When a substrate-free HfO2 film 8 cation layers thick, cut parallel to the (110) plane of the monoclinic P21/c crystal (38 Å² surface cell, 3 NH3 added to each of the top and bottom faces) is calculated with r²SCAN+rVV10 (remark: not checked against measurements), the mean Bader charge of O bound to 3 cations (at the surface) is -1.31 e, the mean bond length of OH bound to 1 cation (at the surface) is 2.05 Å and the mean Bader charge of OH bound to 1 cation (at the surface) is -0.71 e.